The reaction HfCl4 → HfCl3* + Cl* at a full inhibitor layer of 1-hexyne (bound by BuCCH + OH* → C6H9* + H2O; 5.0 per nm²), less one molecule per cell, on OH-terminated amorphous HfO2 (6.7 OH nm⁻²) (in-plane cell area 1.19 nm², pressure of the gas 10 Pa) was studied in transition-state theory on rev-vdW-DF2//r2SCAN+rVV10 (remark: not checked against measurements; from a constrained structure, not a true saddle; one patch of a glass that a learned potential made; the product can fall back, so it assumes a further step that takes 1 s; the top may be a constrained point on the way into the layer; with estimated vibrations), where its log10(net TOF / s⁻¹) at 150 °C, without competing reactions equals -2.4, its log10(net TOF / s⁻¹) at 250 °C, without competing reactions equals -4.4 and its log10(net TOF / s⁻¹) at 350 °C, without competing reactions equals -5.9.